Computed values

Calculations on SrCaAsCl (R3m, rhombohedral) with r2SCAN+rVV10 yield a nearest neighbours (Ca–As) of 2.89 Å, a nearest neighbours (Sr–As) of 3.03 Å and a nearest neighbours (Sr–Cl) of 3.16 Å.

With r2SCAN+rVV10, we obtain for Cu₂AuGeTe₄ (I4̄2m, tetragonal) a nearest neighbours (Cu–Te) of 2.54 Å, a nearest neighbours (Ge–Te) of 2.63 Å and a nearest neighbours (Au–Te) of 2.69 Å.

With r2SCAN meta-GGA, we obtain for Hf₅Ru₄Ag (P4/mmm, tetragonal) a nearest neighbours (Hf–Ru) of 2.79 Å and a nearest neighbours (Hf–Ag) of 2.97 Å.

With r2SCAN meta-GGA, we obtain for MnAu3Zn4 (I4/mmm) a nearest neighbours (Au–Zn) of 2.65 Å and a nearest neighbours (Mn–Zn) of 2.71 Å.

With r2SCAN meta-GGA, we obtain for La₂Pt₂Sb (P4/mbm, tetragonal) a nearest neighbours (Pt–Pt) of 2.77 Å, a nearest neighbours (La–Pt) of 2.96 Å and a nearest neighbours (Pt–Sb) of 3.07 Å.

Calculations on Ti₄CrAl₃ (P4/mmm, tetragonal) with r2SCAN meta-GGA yield a nearest neighbours (Ti–Cr) of 2.58 Å and a nearest neighbours (Ti–Al) of 2.78 Å.

Calculations on LiCuPa₂S₅ (Cmc2₁, orthorhombic) with r2SCAN meta-GGA yield a nearest neighbours (Cu–S) of 2.24 Å, a nearest neighbours (Li–S) of 2.50 Å and a nearest neighbours (Pa–S) of 2.79 Å.

Calculations on PtAl₃ (Cmcm, orthorhombic) with r2SCAN meta-GGA yield a nearest neighbours (Pt–Al) of 2.53 Å.

With r2SCAN meta-GGA, we obtain for Ba2Zn6Ge3 (P-62m) a nearest neighbours (Zn–Zn) of 2.50 Å, a nearest neighbours (Zn–Ge) of 2.55 Å and a nearest neighbours (Ba–Ge) of 3.36 Å.

Calculations on Fr4AgBr3 (Cmmm) with r2SCAN+rVV10 yield a nearest neighbours (Fr–Br) of 3.67 Å and a nearest neighbours (Fr–Ag) of 3.73 Å.

With r2SCAN meta-GGA, we obtain for NiPt₂Ag (R3̄m, rhombohedral) a nearest neighbours (Ni–Pt) of 2.59 Å and a nearest neighbours (Ag–Ag) of 2.76 Å.

Calculations on SrAg₂Au (R3m, rhombohedral) with r2SCAN meta-GGA yield a nearest neighbours (Ag–Ag) of 2.78 Å, a nearest neighbours (Ag–Au) of 2.79 Å and a nearest neighbours (Sr–Ag) of 3.15 Å.

Calculations on K2PbVCl8 (P2/m) with r2SCAN+U+rVV10 yield a nearest neighbours (V–Cl) of 2.28 Å, a nearest neighbours (Pb–Cl) of 2.76 Å and a nearest neighbours (K–Cl) of 2.96 Å.

With r2SCAN meta-GGA, we obtain for LiNpMo₂O₈ (C2, monoclinic) a nearest neighbours (Mo–O) of 1.77 Å, a nearest neighbours (Li–O) of 2.05 Å and a nearest neighbours (Np–O) of 2.41 Å.

With r2SCAN meta-GGA, we obtain for Mo2Ni6Cu (P42/mnm) a nearest neighbours (Mo–Ni) of 2.49 Å and a nearest neighbours (Ni–Cu) of 2.50 Å.

Calculations on Cs₂HgBr₂F₂ (I4/mmm, tetragonal) with r2SCAN+rVV10 yield a nearest neighbours (Hg–F) of 2.48 Å, a nearest neighbours (Hg–Br) of 2.61 Å and a nearest neighbours (Cs–F) of 3.10 Å.

With r2SCAN+rVV10, we obtain for CsTbCdCl₆ (P312, trigonal) a nearest neighbours (Cd–Cl) of 2.63 Å, a nearest neighbours (Tb–Cl) of 2.65 Å and a nearest neighbours (Cs–Cl) of 3.43 Å.

Calculations on Ba₂Sr₆PdAu (Fm3̄m, cubic) with r2SCAN meta-GGA yield a nearest neighbours (Sr–Pd) of 3.06 Å, a nearest neighbours (Sr–Au) of 3.14 Å and a nearest neighbours (Ba–Sr) of 4.39 Å.

With r2SCAN+rVV10, we obtain for C2HAg2ClN2S2 (P21/c) a nearest neighbours (C–H) of 1.09 Å, a nearest neighbours (C–N) of 1.30 Å, a nearest neighbours (C–S) of 1.72 Å, a nearest neighbours (Ag–N) of 2.22 Å and a nearest neighbours (H–Cl) of 2.54 Å.

Calculations on Mg₂HfNb₃N₆ (C2/m, monoclinic) with r2SCAN meta-GGA yield a nearest neighbours (Nb–N) of 2.12 Å, a nearest neighbours (Mg–N) of 2.16 Å and a nearest neighbours (Hf–N) of 2.19 Å.

Calculations on Sc₅GaSb₂ (I4/mcm, tetragonal) with r2SCAN meta-GGA yield a nearest neighbours (Ga–Ga) of 2.84 Å, a nearest neighbours (Sc–Sc) of 2.84 Å, a nearest neighbours (Sc–Ga) of 2.88 Å and a nearest neighbours (Sc–Sb) of 2.91 Å.

Calculations on C₁₅H₁₃MnN₂O₄ (P1̄, triclinic) with r2SCAN+rVV10 yield a nearest neighbours (H–C) of 1.08 Å, a nearest neighbours (C–O) of 1.16 Å, a nearest neighbours (N–C) of 1.34 Å and a nearest neighbours (Mn–C) of 1.77 Å.

Calculations on CaYAgZn (P4mm, tetragonal) with r2SCAN meta-GGA yield a nearest neighbours (Y–Zn) of 3.04 Å, a nearest neighbours (Y–Ag) of 3.09 Å and a nearest neighbours (Ca–Zn) of 3.22 Å.

With r2SCAN+U, we obtain for CsUCl₅ (C2/c, monoclinic) a nearest neighbours (U–Cl) of 2.57 Å and a nearest neighbours (Cs–Cl) of 3.50 Å.